Calculated properties

When the (104) surface of Ta3Re4Al (I4/mmm) is calculated with PBEsol, the WF is 4.36 eV.

When Sn4TeSe7 (R3m) is calculated with r2SCAN+rVV10, the shear modulus is 24 GPa and the modulus of elasticity is 59 GPa.

When MoTe (P6$_{3}$/m, hexagonal) is calculated with LDA, the bulk modulus B is 17 GPa.

When ScSbO$_{4}$ (P2/c, monoclinic) is calculated with r2SCAN+rVV10, the energy of the next band above the CBM at the same k-point, relative to the CBM is 1.27 eV, the smallest energy separation to the next band among states near the valence band maximum is 0.00 eV, the m$_{h}$* along the lightest direction is 1.80 mₑ, the maximum eigenvalue of the hole effective-mass tensor is 5.61 mₑ, the abs(E$_{v}$↑ − E$_{v}$↓) is 0.00 eV and the splitting between the top two valence bands at the VBM is 0.56 eV.

We ran r2SCANh on Tl$_{4}$Sr$_{8}$PdNb$_{10}$WO$_{40}$ (Pm, monoclinic) and found that its mass per unit volume is 6.06 g/cm^3 and its energy relative to competing phases is 25 meV/atom.

We ran r2SCAN+rVV10 on TlYMgS3 (Cmcm) and found that its bulk modulus B is 34 GPa.

We ran r²SCAN on CrCoB$_{8}$ (P2$_{1}$2$_{1}$2, orthorhombic) and found that its shear modulus is 202 GPa and its modulus of elasticity is 480 GPa.

We ran r²SCAN on MgCo$_{8}$CdB$_{8}$ (P2$_{1}$/m, monoclinic) and found that its shear modulus is 108 GPa and its modulus of elasticity is 274 GPa.